Calculated properties

When the (001) monoclinic Fe4B3 surface (C2/c) (3.7 Å thick film) is calculated with DFT (PBEsol), the work function is 4.57 eV.

When the (11-20) NiAs-type CoSb surface (9.6 Å thick film) is calculated with HSE06 hybrid DFT, the work function is 5.00 eV.

When the (100) tetragonal Ga3CuGd surface (I4mm) (8.2 Å thick film) is calculated with mBEEF, the work function is 4.25 eV.

When the (110) surface of Cs2TcBr6 (Fm-3m) (7.4 Å film) is calculated with r2SCAN meta-GGA, the work function is 5.50 eV.

We ran HSE06 hybrid DFT on a film, in (110) orientation, of Pt2Nb (about 10 Å thick, with hafnium in place of the outermost niobium) and found that its work function is 4.37 eV.

We ran DFT (PBEsol) on the (110) tetragonal CuAu2Ta surface (P4/mmm) (6.2 Å thick film) and found that its work function is 4.73 eV.

We ran HSE06 hybrid DFT on a film, in (001) orientation, of Pd4Cr (film thickness ~8 Å) (remark: not the ground state) and found that its work function is 4.78 eV.

When an ultrathin sheet of V2PtTe6 is calculated with r2SCAN meta-GGA, the work function is 5.13 eV.

When the (10-10) trigonal Mo2W4Ta3 surface (P-3m1) (7.8 Å thick film) is calculated with r2SCAN meta-GGA, the work function is 4.06 eV.

When a film, in (110) orientation, of Al5RhRu4 (approx. thickness: 9 Å, orientation: {310} (parent cubic basis)) is calculated with DFT (PBEsol), the work function is 4.28 eV.

We ran DFT-LDA on a film, in (100) orientation, of Al2GaPdLa (approximately 9 Å in thickness, {100}-oriented with respect to the parent tetragonal axes) and found that its work function is 4.09 eV.

When the (010) orthorhombic V3C surface (Pnma) (9.8 Å thick film) is calculated with HSE06 hybrid DFT, the work function is 4.00 eV.

We ran HSE06 hybrid DFT on the (11-20) rhombohedral GaZnPdCa surface (R3m) (4.3 Å thick film) (remark: doubtful) and found that its work function is 3.82 eV.

We ran DFT (PBEsol) on the (001) monoclinic Sn2AgAu surface (P21/m) (14.1 Å thick film) and found that its work function is 4.19 eV.

We ran HSEsol on the (100) surface of SrMg2AuGa (I4mm) (6.6 Å film) and found that its work function is 3.28 eV.

When the (100) monoclinic Ag2Sr2Ge surface (C2/c) (9.8 Å thick film) is calculated with DFT (PBEsol), the work function is 2.40 eV.

When the (10-10) surface plane of kotulskite (PdTe) (14.4 Å thick film) is calculated with DFT-LDA, the work function is 5.07 eV.

We ran DFT (PBEsol) on the (001) cubic MnSb2 surface (Pa-3) (6.5 Å thick film) and found that its work function is 4.55 eV.

When the (100) monoclinic Cu2Ag7 surface (C2/m) (4.3 Å thick film) is calculated with r2SCAN meta-GGA, the work function is 4.39 eV.

We ran HSE06 hybrid DFT on the (110) tetragonal Ir2Y3Mg surface (P4/mmm) (9.8 Å thick film) and found that its work function is 3.43 eV.

We ran vdW-DF2 on the (010) orthorhombic CoHfSi surface (Pnma) (5.7 Å thick film) and found that its work function is 4.65 eV.

When the (11-20) trigonal Ga6Hf10N surface (P-31m) (7.9 Å thick film) is calculated with DFT (PBEsol), the work function is 4.52 eV.

When a (101) film of MgZr2Au3 (about 12 Å thick ({301} on the underlying tetragonal axes), with Hg for the outermost Au) is calculated with optPBE-vdW, the work function is 4.02 eV.

We ran DFT (PBEsol) on the (110) monoclinic Cu2AgLa8 surface (C2/m) (14.9 Å thick film) and found that its work function is 2.76 eV.